Formula	Space group	Case	Method	Remark	Result
tetragonal Hg7STe6	I-4m2	substitutional antimony impurity at the mercury site (Sb_Hg) (site 4 of 4), 1 in every 14 substituted	r2SCAN meta-GGA	doubtful	substitution energy E_sub 1.63 eV
LaRuPd2Al4	R-3m	neutral Pd-on-Al antisite (13-fold site), 32-atom cell	r2SCAN+SOC	-	average DOS within approximately ±0.4 eV of the Fermi level 0.400 states/eV per atom
orthorhombic La2Pd4GaAs3	C222	substitutional silver impurity at the palladium site (Ag_Pd) (site 3 of 3), 1 in every 12 substituted	GGA-PBEsol	-	average DOS within approximately ±0.4 eV of the Fermi level 0.460 states/eV per atom
hexagonal Nb2BGe	P6_3/mmc	-	GGA-PBEsol	-	average DOS within approximately ±0.4 eV of the Fermi level 0.442 states/eV per atom
cubic TiNi7	Fm-3m	neutral nickel monovacancy (V_Ni) (next to 10 Ni and 2 Ti), Ti-rich environment, 32 atoms per supercell	r2SCAN+rVV10	doubtful: it includes the strain energy of another functional's geometry	ΔEf 1.63 eV
Ti6Cr2C3N5	P1	F substituting for N (site 4 of 5), 1 in 10	HSE06 hybrid DFT	doubtful: it includes the strain energy of another functional's geometry	substitution energy E_sub -0.17 eV
trigonal tristrontium dibismuthide	P-3m1	substitutional tin impurity at the bismuth site (Sn_Bi), 1 in every 12 substituted	r2SCAN meta-GGA	-	a-axis lattice constant 5.663 Å; unit-cell edge length c 7.332 Å; avg. dopant–NN distance (8 neighbors) 3.519 Å; change in average atomic volume -0.428 %
La3Pt2NiZnSn2	Amm2	-	GGA-PBEsol	-	average volume per atom 21.8 Å^3/atom
tetragonal Ca2MnNi4As3	P-4m2	neutral nickel monovacancy (V_Ni) (site 2 of 3), relative to the pure elements, supercell of 30 atoms	r2SCAN meta-GGA	not the ground state	ΔEf 0.56 eV
A15 V3Au	Pm-3n	As substituting for Au, 1 in 8	HSE06 hybrid DFT	-	average DOS within approximately ±0.4 eV of the Fermi level 0.680 states/eV per atom
cubic niobium(111) surface	Fd-3m	thickness t = 6.6 Å	GGA-PBEsol	-	average DOS within approximately ±0.2 eV of the Fermi level 0.986 states/eV per atom
Cu2ZrTe3	C2/m	-	HSE06 hybrid DFT	-	calculated band gap Eg 0.40 eV
Ta2NbWCo8	P3m1	neutral Nb-on-Ta antisite (next to 12 Co, 3 Ta and 1 W), 36-atom cell, from the pure elements	GGA-PBEsol	-	ΔEf 0.19 eV
trigonal FrAsTeO6	P312	substitutional fluorine impurity at the oxygen site (F_O), 1 in every 18 substituted	HSE06 hybrid DFT	-	a-axis lattice constant 5.084 Å; unit-cell edge length c 7.030 Å; change in average atomic volume 2.712 %
monoclinic Ca3Co4Ga2(010) surface	C2/m	thickness t = 6.1 Å	r2SCAN meta-GGA	doubtful: it includes the strain energy of another functional's geometry	surface energy 1.25 J m-2
Mg6YSc3Co4	Cm	-	GGA-PBEsol	-	ΔEf -0.15 eV atom⁻¹
tetragonal FeCoPt4Ni2(100) surface	I4/mmm	thickness t = 5.7 Å	r2SCAN meta-GGA	-	magnetic moment per atom 1.14 μ_B/atom
orthorhombic Ti3Ni4Ge4	Immm	-	MACE-MPA-0 (machine-learned potential)	-	average volume per atom 14.0 Å^3/atom
monoclinic InGaAl4Sb6	Pm	neutral gallium monovacancy (V_Ga), cell size N_atoms = 48	r2SCAN meta-GGA	-	mean radial shift ⟨Δr⟩ of the defect's first neighbours (negative if inward) -0.277 Å; greatest distance moved by any host atom 0.548 Å
La3Ag2Ga4	C2/m	(010) surface, 9.2 Å film	PET-OMat-S (machine-learned potential)	-	surface energy 0.94 J m-2
TeSeO4	C2221	-	GGA-PBEsol	-	εs 48.3
Pb2CdSnSe4	R-3m	neutral Pb vacancy, 32-atom cell, from the pure elements	PET-OMAD-S (machine-learned potential)	-	ΔEf 1.31 eV
Cs2CoSeSF	P3m1	-	HSE06 hybrid DFT	-	density ρ 5.411 g/cc; avg. NN distance rNN 2.664 Å; mean interatomic distance between sulfur and its 3 nearest neighbouring atoms 2.409 Å; mean interatomic distance between selenium and its 3 nearest neighbouring atoms 2.457 Å
monoclinic strontium tellurate(010) surface	P2/c	thickness t = 12.1 Å	HISS	-	calculated smallest direct gap 4.815 eV